compound & space group & system & method & N(E) within ~0.2 eV of E$_F$ [states/eV per atom] \\
\hline
(101)-oriented Ag4 Sc5 Zn1 surface & P4/mmm & 9.9 Å thick film & r2SCAN & 0.919 \\